Formula; Space group; Case; Theory; Remark; Result
Ti4MgSiC2; P-6m2; -; PBEsol; -; heat of formation -0.70 eV atom⁻¹
PtHg4Cu3; Pmmm, #47; -; PET-OMAD-S (machine-learned potential); -; heat of formation 0.07 eV atom⁻¹
Hg3S2Te; Cc, #9; Cc-ordered; mBEEF; doubtful: it includes the strain energy of another functional's geometry; relative energy E_rel (reference: Imm2 ordering) -1.755 meV per atom
PbGe2Si5; Pmm2, #25; at 6 gigapascals; TASK; doubtful: the gap is so narrow that the bands may be crossed or inverted; computed minimum direct band gap 0.384 eV